First-principles data

- clean Ta(110) surface, surface Ta atom (bonded to 10 Ta, and to Br of the adsorbate; level with the adsorbate-free surface's top heavy atom; one of 3 alike) beside reacted HBr (split into Br (on Ta) and H (on Ta)), coverage 0.81 per nm²: r²SCAN ΔSCF on r²SCAN+rVV10 geometries (remark: other products may be lower) Ta 4f7/2 binding energy (referenced to the Fermi level, calibrated to one measured line) 22.05 eV, binding energy offset of the tantalum 4f7/2 photoemission peak from the substrate's own peak 0.49 eV, Ta 4f7/2 core-level shift excluding final-state screening, relative to the same line of the substrate 0.59 eV, Ta 4f7/2 core-level shift from the substrate line (final-state part only) -0.10 eV
- TaN(100) (cubic, clean, distorted), surface Ta atom (bonded to 5 N, and to N of the adsorbate; level with the adsorbate-free surface's top heavy atom) beside adsorbed atomic N, coverage 0.65 per nm²: r²SCAN ΔSCF on r²SCAN+rVV10 geometries (remark: its lab check passed, but had no case like this; the thin slab distorts; the surface is metastable, as it has a lower form; the slab is probably too thin, so it may be 0.4 eV off; its calibration, in a metal, may not carry over; a bond of the surface opens) Ta 4f7/2 binding energy (referenced to the Fermi level, calibrated to one measured line) 23.13 eV
- amorphous Ta2O5 with 4.7 OH per nm², Ta atom (in C8H20N2OTa; bonded to 2 N and O, and to O of the surface) of the adsorbed product of the step O-Ta(NtBu)(NEt2)2* + H2O → O-Ta(NtBu)(NEt2)(OH)* + HNEt2 (earlier: Ta(NtBu)(NEt2)3 binds at O-H and loses NEt2 as HNEt2), coverage 0.79 per nm²: PBEsol ΔSCF on r²SCAN+rVV10 geometries (remark: its lab check passed, but had no case like this; one small patch, and a learned potential made the glass; the surface is metastable, as it has a lower form; its calibration, in a metal, may not carry over; the product may have lower forms; less sure for a transition metal in a compound) BE(Ta 4f7/2) relative to E_vac of the surface prior to adsorption (single-line experimental calibration) 29.09 eV
- clean (110)-oriented NiAl surface, Ta atom (in a molecule with no bond to the surface; bonded to 5 N) of intact adsorbed Ta(NMe2)5, coverage 1.08 per nm²: r²SCAN ΔSCF on r²SCAN+rVV10 geometries (remark: its lab check passed, but had no case like this; its calibration, in a metal, may not carry over; a charge-transfer final state, so the main line may lie higher; less sure for a transition metal in a compound) Ta 4f7/2 binding energy (referenced to the Fermi level, calibrated to one measured line) 24.27 eV
- amorphous HfO2 with 6.7 OH per nm², Ta atom (in C12H29N3Ta; bonded to 3 N, and to 2 O of the surface) of the adsorbed product of the step O-H* + Ta(NtBu)(NEt2)3 → O-Ta(NtBu)(NEt2)2* + HNEt2, coverage 0.84 per nm²: PBEsol ΔSCF on r²SCAN+rVV10 geometries (remark: its lab check passed, but had no case like this; one small patch, and a learned potential made the glass; its calibration, in a metal, may not carry over; the product may have lower forms; less sure for a transition metal in a compound) BE(Ta 4f7/2) relative to E_vac of the surface prior to adsorption (single-line experimental calibration) 28.11 eV